Simulation summary

Sr3AsCl3 (space group Pm-3m), element: Sr by a learned potential, harmonic, on a structure that the potential relaxed and DFT didn't → MLIP-predicted lowest ω_opt(Γ) (< 0 if imaginary) 62 cm-1, ω_max(Γ) (MLIP, no LO-TO splitting) 189 cm-1, minimum phonon frequency over cell-doubling q-points with a machine-learned interatomic potential (negative values denote imaginary frequencies) 42 cm-1, frequency of the most unstable phonon mode with a machine-learned interatomic potential (negative, or 0 if all modes are stable) 0 cm-1, MLIP maximum phonon frequency 237 cm-1, mean phonon frequency ⟨ω⟩ (MLIP) 124 cm-1
LaAgSi (space group P-6m2) by r2SCAN meta-GGA → density ρ 6.39 g/cm³, ΔE vs. competing phases 41 meV/atom, density of states at the Fermi energy 0.50 per eV per atom
Ba3MgTe2F4 (space group I-4m2) by r2SCAN meta-GGA → E_f -3.15 eV/atom
CaCu3Zn2 (space group Cmmm) by r2SCAN, from the optical spectrum → Drude plasma frequency 7.15 eV
Pd3Bi2S2 (space group C2/m) by r2SCAN meta-GGA → rms Fermi velocity 6.05 10⁵ m/s, intermediate-to-minimum plasma frequency ratio 1.3
LiSi7S (space group P-3m1) by r2SCAN+rVV10 → E_f -0.30 eV/atom
Ge2ICl3 (space group P21/m) by r2SCAN+rVV10 → total magnetic moment per atom 0.00 μ_B/atom
RbHTe (space group R3m) by r2SCAN+rVV10 → density ρ 3.54 g/cm³, ΔE vs. competing phases 53 meV/atom, cohesive energy 2.53 eV/atom
Fr2GeF6 (space group Fm-3m) by HSE06 hybrid DFT → static k value 6.1
ScMgSi (space group P-62m) by r2SCAN meta-GGA → density ρ 2.81 g/cm³, ΔE vs. competing phases 113 meV/atom, cohesive energy 3.94 eV/atom, density of states at the Fermi energy 0.47 per eV per atom
Mn3SnN antiperovskite by r2SCAN meta-GGA → rms Fermi velocity 3.65 10⁵ m/s, difference in squared plasma frequency (majority spin minus minority spin) 0.0 eV²
Zr2CH2 (space group P-3m1) by r2SCAN+rVV10 → E_f -0.93 eV/atom